Calculated properties

Within HISS, Te on O's site in monoclinic HfO2 (space group P21/c) (on the O site with 4 Hf neighbours at a mean 2.20 Å, net spin 0 μB at charge +6 and 1 μB at charge +5) (remark: it has rearranged away from the named sites; one charge is never the lowest (negative U); an unsure charge correction) is found to have a mass-weighted lattice relaxation ΔQ between the +6 and +5 charge states of 6.84 amu^½ Å and a largest atom displacement on changing charge state, +6/+5 of 1.06 angstrom.

Within r2SCAN+rVV10, aniline adsorbed on a free monolayer of MoS2 (intact molecule, surface coverage 0.72 nm^-2) is found to have a surface preparation energy (distortion to the adsorption geometry) of 0.00 eV, an energy cost of distorting the adsorbate from its free geometry to its adsorbed geometry of 0.00 eV, an interaction energy of the deformed adsorbate and surface of -0.64 eV and a change in nonlocal dispersion energy on adsorption of -0.41 eV.

Within B2GP-PLYP-D3(BJ)//ωB97X-D3(BJ), electron-impact dissociative attachment of VCl4 gas forming VCl3 and Cl⁻ (remark: not checked against measurements) is found to have a thermochemical threshold E_th(0 K) of -0.17 eV.

a bilayer of H-WSTe (S-W-Te from the bottom) on WSe2 with its upper layer shifted 5/6 of the cell's long diagonal from AbA AcA stacking (sites lettered from the bottom, anions in capitals, strained to a common lattice, AbA BaB is at 1/3) was studied in r2SCAN+rVV10 (remark: not checked against measurements), where its energy relative to AbA BaB stacking equals 49.35 meV per unit cell, its interlayer distance between facing atomic planes equals 3.518 angstrom and its potential step (top vacuum minus bottom vacuum) equals 1409.7 mV.

Within ωB97M-V//ωB97X-D3(BJ), the gas-phase dissociative electron attachment e⁻ + Ta(NEt)H3 → TaH3 + NEt⁻ (remark: not checked against measurements) is found to have a thermochemical threshold E_th(0 K) of 6.22 eV.

Within r2SCAN-D4//ωB97X-D3(BJ), the gas-phase dissociative ionization e⁻ + GaMe2(CF3) → GaMe2⁺ + CF3 + 2 e⁻ (remark: not checked against measurements) is found to have a thermochemical threshold E_th(0 K) of 9.05 eV.

Within scalar-relativistic PBE0, an isolated pair of neutral C and Si atoms (lowest electronic state found, head-on collision, by centre-of-mass energy) (remark: not checked against measurements) is found to have a minimum approach distance at an energy of 1000 eV of 0.2885 angstrom and a minimum approach distance at an energy of 3000 eV of 0.1603 angstrom.

[Co(H2P2O7)(H2O)4] in water (octahedral, quartet, ligand bound by 2 phosphoryl O, protonated at phosphoryl O ×2; ligand, in any protonation state: pyrophosphate) was studied in B3LYP-D4/C-PCM with 12 explicit outer waters, where its mean length of the Co–O bonds to the ligand's phosphoryl donors equals 2.111 angstrom, its mean Co–O(aqua) distance equals 2.145 angstrom, its count of donated hydrogen bonds to outer-sphere water equals 8 and its number of hydrogen bonds accepted from outer-sphere water molecules equals 6.